According to r2SCAN meta-GGA, an In atom (with a share of the trapped electrons; neighbours O at 2.16, 2.18, 2.43 and 2.59 Å; nearest metal Ga at 2.75 Å; 1.73 Å from the defect) at an O vacancy holding one H (charge -1; as H on metal; the missing O was bonded to 1 In, 1 Ga and 1 Zn; nearest metals Ga at 1.4 Å, In at 1.7 Å, Zn at 2.2 Å, Zn at 3.3 Å and In at 3.5 Å) in InGaZnO4 in the amorphous phase (remark: a learned potential made the glass; metals trap two of the electrons, and in HSE06 such forms are almost never as stable as charge +1) has a gain ΔN_s in sphere-integrated s-state occupation, referenced to the same atom in the defect-free system of 0.17.